Calculated properties

Compound & Symmetry & Case & Method & Remark & Result \\
\hline
pyrite-type O$_{2}$Ru & - & point defect $\mathrm{Pt_{Ru}}$, 1/8 substitution & r²SCAN+SOC & - & density of states within about 0.4 eV of the Fermi energy 0.474 states/eV per atom \\
rhombohedral AgAu$_{2}$Mg$_{4}$Rh & R$\bar{3}$m, rhombohedral & neutral point defect $\mathrm{V_{Mg}}$ (next to 1 Ag, 4 Au, 6 Mg and 3 Rh), simulation box of 32 atoms & hybrid DFT (HSE06) & - & density of states within about 0.4 eV of the Fermi energy 0.292 states/eV per atom \\
trigonal C$_{2}$GeNb & P3m1, trigonal & point defect $\mathrm{Ta_{Nb}}$ (site 2 of 4), doped with 25% tantalum & optB88-vdW & - & density of states within about 0.4 eV of the Fermi energy 0.325 states/eV per atom \\
tetragonal AgPt$_{4}$ & I4/m, tetragonal & - & hybrid DFT (HSE06) & - & density of states within about 0.4 eV of the Fermi energy 0.567 states/eV per atom \\
tetragonal Al$_{6}$BaRh & P4/mmm, tetragonal & neutral point defect $\mathrm{Al_{Rh}}$, simulation box of 32 atoms & HSE12s+SOC & - & density of states within about 0.4 eV of the Fermi energy 0.276 states/eV per atom \\
tetragonal CuIrMg$_{4}$ & P4/mmm, tetragonal & neutral point defect $\mathrm{C_{i}}$, simulation box of 24 atoms & optB88-vdW & - & density of states within about 0.4 eV of the Fermi energy 0.298 states/eV per atom \\
orthorhombic Cu$_{3}$O$_{5}$Sr$_{2}$ & Cmmm, orthorhombic & point defect $\mathrm{Br_{O}}$ (site 1 of 3), doped with 20% bromine & r²SCAN+SOC & - & density of states within about 0.4 eV of the Fermi energy 0.163 states/eV per atom \\
tetragonal Al$_{2}$Cu$_{2}$IrPdTi$_{2}$ & P$\bar{4}$m2, tetragonal & point defect $\mathrm{Li_{Pd}}$, 1/4 substitution & vdW-DF2 & - & density of states within about 0.4 eV of the Fermi energy 0.565 states/eV per atom \\
tetragonal In$_{3}$Sc$_{12}$Sn & P4/mmm, tetragonal & point defect $\mathrm{Mg_{In}}$ (site 1 of 2), 1/6 substitution & hybrid DFT (HSE06) & - & density of states within about 0.4 eV of the Fermi energy 1.220 states/eV per atom \\
Sc2Hf3NbN6 & C2/m & C substituting for N (site 1 of 2), 1 in 18 & DFT (r2SCAN) & - & density of states within about 0.4 eV of the Fermi energy 0.250 states/eV per atom \\
tetragonal Ba$_{2}$MoO$_{4}$ & I4/mmm, tetragonal & - & DFT (PBEsol) & - & density of states within about 0.4 eV of the Fermi energy 0.389 states/eV per atom \\
hexagonal Pd$_{6}$Sb$_{4}$Y & P$\bar{6}$m2, hexagonal & - & hybrid DFT (HSE06) & - & density of states within about 0.4 eV of the Fermi energy 0.332 states/eV per atom \\
Co2Ni & I41/amd & - & DFT (r2SCAN) & - & density of states within about 0.4 eV of the Fermi energy 0.867 states/eV per atom; spin polarization near the Fermi level -70.43 %; largest local magnetic moment (spin contribution) 1.928 Bohr magnetons \\
tetragonal Al$_{6}$NiRu$_{5}$ & P4/mmm, tetragonal & - & DFT (r2SCAN) & - & density of states within about 0.4 eV of the Fermi energy 0.607 states/eV per atom \\
triclinic As$_{6}$P$_{9}$S$_{3}$Sc$_{17}$Zr & P1, triclinic & - & vdW-DF-cx & - & density of states within about 0.4 eV of the Fermi energy 0.247 states/eV per atom \\
monoclinic SSe$_{7}$TaW$_{3}$ & Cm, monoclinic & - & TASK & doubtful: the cell's symmetry or starting geometry may have kept it from a lower structure & density of states within about 0.4 eV of the Fermi energy 0.220 states/eV per atom \\